K3NbSe4 (space group I-43m); r²SCAN-L; calculated band gap 1.83 eV